DFT results

compound; case; functional; remark; binding energy of S relative to a free S atom (positive if bound), charge state +2 before and after binding [eV]; binding energy Eb referenced to an isolated S atom, positive for a bound state, for the Fermi level at the conduction band minimum of amorphous InGaZnO4 [eV]
S-decorated O vacancy near the interface of amorphous HfO2 on amorphous InGaZnO4; 0.0 Å into the amorphous HfO2 from interface 1; HISS; "one site in one model; includes a wider rearrangement of the stack; a lower structure may be missing; not checked against measurements"; 2.34; 4.19